First-principles data

Formula & Symmetry & Theory & Total magnetic moment per atom [Bohr magnetons per atom] \\
\hline
Y2Th5O13 & P1, no. 1 & DFT-r2SCAN & 0.0 \\